Simulation summary

With r²SCAN+rVV10, we obtain for orthorhombic Cs2ZrSe3 (space group Cmcm, #63) (temperature: 300 K) a lattice thermal conductivity (a) of 0.27 W/(m K), a lattice thermal conductivity (b) of 0.35 W/(m K) and a lattice thermal conductivity (c) of 1.1 W/(m K). With DFT-r2SCAN, we obtain for YCuSe2 (space group P3m1) (at 300 K) a lattice thermal conductivity (a) of 3.7 W/(m K), a lattice thermal conductivity (b) of 3.7 W/(m K) and a lattice thermal conductivity (c) of 2.7 W/(m K). With DFT-r2SCAN, we obtain for CuPtWO6 (space group Pc) (at 300 K) a lattice thermal conductivity (a) of 8.0 W/(m K), a lattice thermal conductivity (b) of 7.0 W/(m K) and a lattice thermal conductivity (c) of 9.8 W/(m K). Calculations on V2Se9 (space group C2/c) (at 300 K) with r²SCAN+rVV10 yield a lattice thermal conductivity (a) of 2.1 W/(m K), a lattice thermal conductivity (b) of 0.42 W/(m K) and a lattice thermal conductivity (c) of 1.6 W/(m K).